Computed values

Im-3m V(100) on Fm-3m MgO(100), fit 2
functional: r2SCAN+rVV10 with HSE06 band edges
remark: this method failed a lab check: a barrier's change between two metals on one substrate
n-type SBH: 2.04 eV
p-type SBH: 4.65 eV

hexagonal NbN(101̄0)/AgCoO₂(101̄0) stack
functional: r2SCAN+rVV10
minimum interfacial distance: 2.05 Å
dipole-induced potential shift at the interface: 0.375 eV

Pm-3m HoMg(110) on F-43m BP(110)
functional: r2SCAN+rVV10
minimum interfacial distance: 2.35 Å
dipole-induced potential shift at the interface: -1.65 eV

β-Al0.25In0.25Ga1.5O3/β-Al0.5Ga1.5O3 on β-Al0.25In0.25Ga1.5O3(010)
functional: a dielectric-dependent hybrid + spin-orbit coupling
remark: this method failed a lab check: barrier for holes
E_v(first layer) - E_v(second layer): -0.0785 eV

EuRuSi2 (space group P21/m), (001) surface
functional: r²SCAN
E_vac − E_F: 4.02 eV

P213 CoSi(110) on P-4m2 InGaSb2(100) [zincblende (110)]
functional: r2SCAN+rVV10 with HSE06 band edges
remark: this method failed a lab check: a barrier's change between two metals on one substrate
n-type SBH: -0.0845 eV
p-type SBH: 0.197 eV

interface between V₃Ge and Ge(111)
functional: r²SCAN
interface energy E_int: 1.02 J m⁻²

Nb(110) coating on Ti-ended Ti₂SC(0001)
functional: r2SCAN+rVV10
separation work: 4.15 J m⁻²
work of adhesion (limited to the metal's work of cohesion): 4.15 J m⁻²
contact angle: 47.7 deg
interface distance d_int: 2.53 Å